Within LDA, sodium mercury fluoride (NaHgF$_3$) in R3c (remark: doubtful: it relaxed to a cell whose proportions differ from the given one's by over 8%) is found to have a lowest optical phonon at the zone centre (negative if imaginary) of 79.07 cm⁻¹.

Within WC, TiZnMg$_2$ intermetallic in P4/mmm is found to have a lowest optical phonon at the zone centre (negative if imaginary) of 155.9 cm⁻¹.

Re₃SnS₄Te₄ in No. 160 was studied in MACE-MPA-0 (machine-learned potential), where its lowest optical phonon at the zone centre (negative if imaginary) equals 39.17 cm⁻¹.

ScTi2Cr3 in P4/mmm was studied in SevenNet-l3i5 (machine-learned potential) (remark: not the ground state), where its lowest optical phonon at the zone centre (negative if imaginary) equals 73.51 cm⁻¹.

Na₂WBr₆ in No. 225 was studied in MACE-MPA-0 (machine-learned potential), where its lowest optical phonon at the zone centre (negative if imaginary) equals -68.30 cm⁻¹.

Within SevenNet-0 (machine-learned potential), Mn$_3$PO$_7$ in R3m is found to have a lowest optical phonon at the zone centre (negative if imaginary) of -69.70 cm⁻¹.

Within SevenNet-0 (machine-learned potential), titanium niobium cobalt silicide (TiNbCo$_2$Si$_4$) in P$\bar{4}$m2 is found to have a lowest optical phonon at the zone centre (negative if imaginary) of 69.84 cm⁻¹.

Within rVV10, C$_{10}$HgMn$_2$O$_{10}$ in P$\bar{1}$ (+4.5% (010) biaxial strain) is found to have a lowest optical phonon at the zone centre (negative if imaginary) of 40.51 cm⁻¹.

Within WC, ZrSiS in P4/nmm (-3% (110) biaxial strain) is found to have a lowest optical phonon at the zone centre (negative if imaginary) of 135.9 cm⁻¹.

NiAu$_8$ intermetallic in I4/mmm was studied in EAM (force field), where its lowest optical phonon at the zone centre (negative if imaginary) equals 60.56 cm⁻¹.

Within GFN1-xTB (tight binding), ZnCu$_7$ intermetallic in Fm$\bar{3}$m is found to have a lowest optical phonon at the zone centre (negative if imaginary) of 38.84 cm⁻¹.

Within PET-OMAD-S+D3(BJ) (machine-learned potential), ordered In$_{0.6}$Ga$_{0.4}$P$_{0.8}$As$_{0.2}$ in I$\bar{4}$m2 is found to have a lowest optical phonon at the zone centre (negative if imaginary) of 44.05 cm⁻¹.

Within PET-OMat-S (machine-learned potential), Ta$_{12}$NiRh$_3$ intermetallic in Fm$\bar{3}$ is found to have a lowest optical phonon at the zone centre (negative if imaginary) of 81.51 cm⁻¹.

MoAu$_3$ intermetallic in R$\bar{3}$m was studied in HSEsol, where its lowest optical phonon at the zone centre (negative if imaginary) equals 40.94 cm⁻¹.

Within r2SCAN+D3(BJ), C8H7BrO2 in P-1 (at 8 GPa) is found to have a lowest optical phonon at the zone centre (negative if imaginary) of 76.02 cm⁻¹.

CO2 in R-3c (at 4 GPa) was studied in rVV10, where its lowest optical phonon at the zone centre (negative if imaginary) equals 57.63 cm⁻¹.

Within PBEsol, rhenium iron cobalt germanide (ReFeCoGe) in F$\bar{4}$3m is found to have a lowest optical phonon at the zone centre (negative if imaginary) of 155.4 cm⁻¹.

Within PET-OMat-S+D3(BJ) (machine-learned potential), Hf$_2$TiS$_5$Se in Cm is found to have a lowest optical phonon at the zone centre (negative if imaginary) of -59.70 cm⁻¹.

Au4Hf2Se5S in Pm was studied in PET-OMat-S (machine-learned potential), where its lowest optical phonon at the zone centre (negative if imaginary) equals 11.00 cm⁻¹.

Within PET-MAD-S 1.6 (machine-learned potential), MgTiF6 in P-31c is found to have a lowest optical phonon at the zone centre (negative if imaginary) of 106.7 cm⁻¹.

Within MACE-MPA-0 (machine-learned potential), BiCeO$_2$Te in P2$_1$/m is found to have a lowest optical phonon at the zone centre (negative if imaginary) of 50.26 cm⁻¹.

ordered In$_{0.5}$Ga$_{0.5}$P$_{0.25}$Sb$_{0.75}$ in P$\bar{4}$m2 was studied in N12, where its lowest optical phonon at the zone centre (negative if imaginary) equals 43.67 cm⁻¹.

Within PBEsol, NbMo$_5$ intermetallic in P$\bar{3}$m1 is found to have a lowest optical phonon at the zone centre (negative if imaginary) of 194.5 cm⁻¹.

copper bismuth sulfide (CuBiS) in P1 was studied in PBEsol, where its lowest optical phonon at the zone centre (negative if imaginary) equals 31.08 cm⁻¹.